Calculated properties

Calculations on an oxygen atom occupying a nitrogen lattice site in Hf2InN (R-3m) (1 in 7) with rMS-RPBEl (remark: doubtful: it includes the strain energy of another functional's geometry) yield a ΔE_sub of -0.6 eV.
Calculations on an oxygen atom occupying a nitrogen lattice site (next to 2 Al, 3 In and 1 Sc) in Sc2In3AlN6 (P2/m) (1 in 12) with r²SCAN+rVV10 (remark: doubtful: it includes the strain energy of another functional's geometry) yield a ΔE_sub of -1.9 eV.
With PBEsol, we obtain for a vanadium atom occupying a molybdenum lattice site in Na3MoCl6 (P-31c) (1 in 4) a ΔE_sub of -1.5 eV.
With HSE06, we obtain for an aluminum atom occupying a gallium lattice site in V3Ga2C (P4_132) (1 in 8) (remark: doubtful: it includes the strain energy of another functional's geometry) a ΔE_sub of -0.2 eV.